Calculated properties

Task: estimate the LDA (VWN)+SOC result for tetragonal MoNi₂Al intermetallic (space group P4/mmm, no. 123).
Answer: density of states within about 0.2 eV of the Fermi level 0.773 states/eV per atom and mean Fermi velocity 3.827 10⁵ m/s

Task: estimate the HISS result for orthorhombic Ag₃AuCu₂Sn₂ intermetallic (space group Amm2, no. 38) (remark: doubtful: differences from other cells or methods may come from unequal k-meshes, smearings or other settings).
Answer: density of states within about 0.2 eV of the Fermi level 0.177 states/eV per atom

Task: estimate the BLYP result for rhombohedral CaLuSeS (space group R3m, no. 160).
Answer: density of states within about 0.2 eV of the Fermi level 0.375 states/eV per atom and mean Fermi velocity 5.820 10⁵ m/s

Task: estimate the r²SCAN+SOC result for orthorhombic Ga₃AlNSb₃ (space group Pmm2, no. 25).
Answer: density of states within about 0.2 eV of the Fermi level 0.127 states/eV per atom

Task: estimate the MS2 result for YGa2Ge2 (space group P-3m1).
Answer: density of states within about 0.2 eV of the Fermi level 0.279 states/eV per atom

Q: What does optB88-vdW give for orthorhombic PdSi?
A: The density of states within about 0.2 eV of the Fermi level is 0.287 states/eV per atom.

Q: What does WC give for AuPd2Sn (space group P3m1)?
A: The density of states within about 0.2 eV of the Fermi level is 0.486 states/eV per atom and the mean Fermi velocity is 5.281 10⁵ m/s.

Task: estimate the optB88-vdW result for Ir3Au (space group Cmmm).
Answer: density of states within about 0.2 eV of the Fermi level 1.552 states/eV per atom and mean Fermi velocity 3.284 10⁵ m/s

Q: What does DFT (LDA) give for monoclinic ordered Mg₀.₂₅Cd₀.₇₅Se (space group C2/m, no. 12)?
A: The density of states within about 0.2 eV of the Fermi level is 0.144 states/eV per atom.

Q: What does DFT-HSE06 give for MgFePt2 (space group P4/mmm) (+1% biaxial strain in the (001) plane, other dimensions held)?
A: The density of states within about 0.2 eV of the Fermi level is 0.231 states/eV per atom, the spin polarisation near the Fermi level is -25.53 %, the largest spin moment on one atom is 3.714 μB, the energy relative to the unstrained cell is 3.161 meV/atom and the mean in-plane stress, positive in tension is 3.234 GPa.

Task: estimate the DFT-PBEsol result for cubic AuCu₄Pd intermetallic (space group F4̄3m, no. 216).
Answer: density of states within about 0.2 eV of the Fermi level 0.440 states/eV per atom, shear modulus (Hill average) 55.86 GPa, Young's modulus (Hill average) 151.2 GPa, elastic constant C11 230.2 GPa, elastic constant C12 143.7 GPa and elastic constant C44 66.30 GPa

Q: What does DFT-r2SCAN give for rhombohedral GeSbTe₃ (space group R3m, no. 160) (-2.4% [11̄00] uniaxial strain)?
A: The density of states within about 0.2 eV of the Fermi level is 0.441 states/eV per atom.

Q: What does r²SCAN-L give for tetragonal SrTiPt₂Ga intermetallic (space group I4̄m2, no. 119) (biaxially strained by -1% in the (001) plane)?
A: The density of states within about 0.2 eV of the Fermi level is 0.999 states/eV per atom, the energy relative to the unstrained cell is 1.830 meV/atom and the mean in-plane stress, positive in tension is -1.135 GPa.

Q: What does MS2 give for MgTiGa2 (space group P4/mmm)?
A: The density of states within about 0.2 eV of the Fermi level is 0.361 states/eV per atom and the mean Fermi velocity is 5.539 10⁵ m/s.

Q: What does HSE03 give for cubic ordered Mg₀.₅Zn₀.₅Sc (space group Fm3̄m, no. 225)?
A: The density of states within about 0.2 eV of the Fermi level is 0.773 states/eV per atom, the mean Fermi velocity is 3.235 10⁵ m/s, the shear modulus (Hill average) is 39.07 GPa, the Young's modulus (Hill average) is 96.80 GPa, the elastic constant C11 is 86.40 GPa and the elastic constant C12 is 49.40 GPa.

Q: What does DFT-PBEsol give for tetragonal palladium cadmium phosphide Pd₅CdP (space group P4/mmm, no. 123)?
A: The density of states within about 0.2 eV of the Fermi level is 0.369 states/eV per atom.

Q: What does WC give for SrMn2C2 (space group I4/mmm)?
A: The density of states within about 0.2 eV of the Fermi level is 0.666 states/eV per atom, the spin polarisation near the Fermi level is -34.79 % and the largest spin moment on one atom is 1.587 μB.

Task: estimate the SCAN result for tetragonal CSi₂ (space group I4₁/amd, no. 141).
Answer: density of states within about 0.2 eV of the Fermi level 0.142 states/eV per atom

Task: estimate the DFT-PBEsol result for YRh4CuGa2 (space group P4/mmm).
Answer: density of states within about 0.2 eV of the Fermi level 0.469 states/eV per atom, shear modulus (Hill average) 69.34 GPa, Young's modulus (Hill average) 184.7 GPa, elastic constant C11 284.8 GPa, elastic constant C12 117.9 GPa and elastic constant C13 145.8 GPa

Q: What does SCAN+rVV10 give for tetragonal CsKAl₂Pb₂ intermetallic (space group P4mm, no. 99) (remark: doubtful)?
A: The density of states within about 0.2 eV of the Fermi level is 0.140 states/eV per atom.

Task: estimate the DFT-PBEsol result for purple plague (AuAl₂) (biaxially strained by +1.2% in the (001) plane).
Answer: density of states within about 0.2 eV of the Fermi level 0.306 states/eV per atom, mean Fermi velocity 10.75 10⁵ m/s, energy relative to the unstrained cell 1.911 meV/atom and mean in-plane stress, positive in tension 1.475 GPa

Task: estimate the optB88-vdW result for tetragonal ruthenium zinc tin germanide Ru₄Zn₂SnGe (space group P4/mmm, no. 123).
Answer: density of states within about 0.2 eV of the Fermi level 1.055 states/eV per atom

Q: What does DFT-r2SCAN give for hexagonal AlZrSiN (space group P6₃mc, no. 186) (in the AlTiSiN lattice) (remark: doubtful: the average over energy may be far from the value at the Fermi level itself, and can even change the other way)?
A: The density of states within about 0.2 eV of the Fermi level is 0.503 states/eV per atom.

Task: estimate the DFT-HSE06 result for hexagonal MoSiB₄ (space group P6/mmm, no. 191).
Answer: density of states within about 0.2 eV of the Fermi level 0.387 states/eV per atom